Computed values

| Compound | Case | Functional | Remark | NQCC C_Q for ¹⁷O [MHz] |
|---|---|---|---|---|
| amorphous InGaZnO4 cooled from the melt at 3 K/ps | O atom (bonded to 1 In, 1 Ga and 1 Zn; 1.66 Å from the defect) at interstitial H (charge -1; as a hydroxyl; nearest metals Ga at 2.5 Å, Zn at 2.5 Å, In at 2.6 Å, In at 2.6 Å and Zn at 3.3 Å) | HSE06 on r²SCAN geometries | such values missed their lab check; a learned potential made the glass; it may ionize in a larger cell; metals trap two of the electrons, and in HSE06 such forms are almost never as stable as charge +1 | 4.72 |